DFT results

Calculations on the gas-phase dissociative ionization e⁻ + AlCl2(OtBu) → AlCl(OtBu)⁺ (rearranged) + Cl + 2 e⁻ with r²SCAN-D4//ωB97X-D3(BJ) (remark: not checked against measurements) yield a thermochemical onset at 0 K of 11.95 eV.